DFT-PBEsol run on spinel ZnCo2S4, biaxially strained by +2.4% in the (110) plane finished: hole mass (harmonic mean over directions) = 1.874 m_e, energy relative to the unstrained cell = 11.32 meV/atom, mean in-plane stress, positive in tension = 4.983 GPa
DFT-PBEsol run on CdSeMoO6, sheet, -1.5% biaxial strain in its plane finished: hole mass (harmonic mean over directions) = 2.731 m_e, energy relative to the unstrained cell = 3.909 meV/atom, mean in-plane stress, positive in tension = -2.143 N/m